Q: What does r2SCAN meta-GGA give for cesium trifluoromethanolate in P2₁/c, No. 14?
A: The second-order elastic constant C46 is 0.0 GPa.

Task: estimate the r2SCAN meta-GGA result for Hf2Ni2Sn in P42/mnm.
Answer: second-order elastic constant C11 247 GPa, second-order elastic constant C12 114 GPa, second-order elastic constant C13 107 GPa, second-order elastic constant C33 242 GPa, second-order elastic constant C44 89.5 GPa and second-order elastic constant C66 77.2 GPa

Q: What does r2SCAN meta-GGA give for kyanite-type Al₂GeO₅?
A: The second-order elastic constant C24 is -3.7 GPa, the second-order elastic constant C25 is -1.6 GPa, the second-order elastic constant C26 is -5.0 GPa, the second-order elastic constant C34 is -1.3 GPa, the second-order elastic constant C35 is -17.4 GPa and the second-order elastic constant C36 is -1.1 GPa.

Task: estimate the r2SCAN meta-GGA result for Br1 Eu2 O2 in C2/m, No. 12.
Answer: second-order elastic constant C44 24.3 GPa, second-order elastic constant C55 22.4 GPa, second-order elastic constant C66 25.3 GPa, second-order elastic constant C15 12.6 GPa, second-order elastic constant C25 2.1 GPa and second-order elastic constant C35 -4.5 GPa

Q: What does r2SCAN meta-GGA give for Fe3 Ru1 Sc2 in R3̄m, No. 166?
A: The second-order elastic constant C11 is 216 GPa, the second-order elastic constant C12 is 83.9 GPa, the second-order elastic constant C13 is 88.2 GPa, the second-order elastic constant C33 is 257 GPa, the second-order elastic constant C44 is 70.2 GPa and the second-order elastic constant C14 is 14.0 GPa.

Task: estimate the r2SCAN meta-GGA result for Ga2 Ir1 Ti1 in Cmcm, No. 63.
Answer: second-order elastic constant C44 48.9 GPa, second-order elastic constant C55 86.8 GPa and second-order elastic constant C66 24.6 GPa

Q: What does r2SCAN meta-GGA give for C1 Ta1 Ti3 in C2/m, No. 12?
A: The second-order elastic constant C44 is 95.2 GPa, the second-order elastic constant C55 is 49.6 GPa, the second-order elastic constant C66 is 87.9 GPa, the second-order elastic constant C15 is -31.1 GPa, the second-order elastic constant C25 is -12.9 GPa and the second-order elastic constant C35 is 40.8 GPa.

Task: estimate the r2SCAN meta-GGA result for Sc4CPSe2 in P2/m.
Answer: second-order elastic constant C46 12.7 GPa